cubic Zr6AlSn (space group Pm-3, No. 200) by rSCAN -> density of states N(E) averaged over approximately EF ± 0.4 eV 1.174 states/eV per atom
cubic Ta6SnSb (space group F4132, No. 210), periodic 2/2 multilayer by PET-OMAD-S (machine-learned potential) -> G_VRH 77.62 GPa, Hill-averaged Young's modulus 204.1 GPa
Ga2AlInO6 (space group Cm), 1 + 1 superlattice by DFT-PBE (remark: doubtful: it includes the strain energy of another functional's geometry) -> formation energy -1.98 eV atom⁻¹
rhombohedral Ni3SeS (space group R32, No. 155), periodic 2/2 multilayer by DFT-PBEsol -> density 6.977 g/cm3, average distance from each atom to its closest neighbor 2.243 Å, a-axis length 5.785 Å, unit-cell edge length c 14.15 Å, average nearest-neighbor distance around S (CN = 6) 2.235 Å, average nearest-neighbor distance around Se (CN = 6) 2.352 Å
orthorhombic HfTiGe2Si2 (space group F222, No. 22), periodic 1/1 multilayer by WC -> density of states N(E) averaged over approximately EF ± 0.4 eV 0.356 states/eV per atom
GaTe, sheet, two layers, turned 180°, Te over Ga by HSEsol -> calculated smallest direct gap 1.933 eV
hexagonal FeNi2 (space group P-6m2, No. 187) by DFT-PBE -> density of states N(E) averaged over approximately EF ± 0.4 eV 1.135 states/eV per atom, electron spin polarization in an energy window around EF -54.41 %, maximum local spin moment 2.501 μ_B
orthorhombic Y2MnNiCo2 (space group Pmna, No. 53), periodic 2/2 multilayer by MACE-MPA-0 (machine-learned potential) -> B0 101 GPa
tetragonal Ru4Zn2SnGe (space group P4/mmm, No. 123), periodic 1/1 multilayer by DFT-PBEsol -> volume per atom 14.0 Å³/atom
monoclinic HfTiN2 (space group C2/m, No. 12) by r²SCAN+rVV10 (remark: doubtful: it includes the strain energy of another functional's geometry) -> formation energy -2.05 eV atom⁻¹
platinum(IV) oxide, free-standing 2D crystal by vdW-DF-C09 -> ionization potential (IP) 7.11 eV
WMoSe2S2 (space group P-6m2), 2 + 2 superlattice by GFN1-xTB (tight binding) -> volume per atom 18.2 Å³/atom
WSeTe, sheet, two layers, parallel, Te over Se by HSE06@PBE -> calculated smallest direct gap 1.445 eV
monoclinic Ga2PAs (space group Cm, No. 8) by DFT-PBEsol -> volume per atom 21.3 Å³/atom
orthorhombic Sc2InN3 (space group Immm, No. 71) by DFT (LDA) (remark: doubtful: it includes the strain energy of another functional's geometry) -> formation energy -1.55 eV atom⁻¹
GeSb2S4, sheet, two layers, parallel, S over Sb by rev-vdW-DF2 -> a-axis length 3.847 Å, average distance from each atom to its closest neighbor 2.657 Å, vertical distance between the top and bottom atoms 22.99 Å, center-to-center interlayer distance 12.96 Å
WZ aluminum arsenide by DFT-PBEsol -> elastic stiffness c44 30.76 GPa
B2CTe, free-standing 2D crystal, 2L, θ = 180°, B atop B by DFT (LDA) (remark: doubtful) -> work function φ 3.17 eV
tetragonal Zn4SSe2Te (space group I-42m, No. 121) by MACE-MPA-0 (machine-learned potential) -> elastic stiffness c44 37.23 GPa
orthorhombic CaMgAsI (space group Pmm2, No. 25) by PET-OMat-S (machine-learned potential) -> volume per atom 37.4 Å³/atom
trigonal InGaSb2 (space group P3m1, No. 156), periodic 4/4 multilayer by DFT-PBEsol -> volume per atom 31.4 Å³/atom
gallium(II) selenide, free-standing 2D crystal, 180°-twisted bilayer with Se in the hollow position by HSE06@PBE -> calculated smallest direct gap 2.210 eV
orthorhombic BaSrZrSnO6 (space group Pmm2, No. 25), periodic 2/2 multilayer by DFT (LDA) (remark: doubtful: it includes the strain energy of another functional's geometry) -> formation energy -3.11 eV atom⁻¹
trigonal In3GaTe2S2 (space group P3m1, No. 156) by PBEsol+D3 (remark: doubtful: the gap is so narrow that the bands may be inverted) -> CBM effective mass 0.26 m0